{"formula": "NiSi", "sg": "#62", "case": "Ga on the Si site, rich limits set by the pure elements or spontaneous vacancies, ignoring other compounds", "xc": "DFT (r2SCAN)", "remark": "not checked against measurements", "E_sol(Ga), Ni-rich, μ_Ga = E_bulk(Ga) [eV]": -0.80, "E_sol(Ga), Si-rich, μ_Ga = E_bulk(Ga) [eV]": 0.15}
{"formula": "monoclinic HfO2", "sg": "P21/c", "case": "La on Hf's site next to a vacancy of O, charge 0, spin 1/2, on the O site with 3 Hf at a mean 2.08 Å, about C1 symmetry, nucleus: O with 3 Hf at 2.06 to 2.17 Å, 3.72 Å from the atom with the most spin", "xc": "hybrid DFT (HSE06)", "smallest-magnitude principal value of the ¹⁷O hyperfine tensor [MHz]": -7.72, "principal component of A(¹⁷O) with the second-largest magnitude [MHz]": -8.12, "¹⁷O A-tensor eigenvalue of largest magnitude [MHz]": -13.6, "core correction A1c to the ¹⁷O Fermi-contact hyperfine coupling [MHz]": 1.07}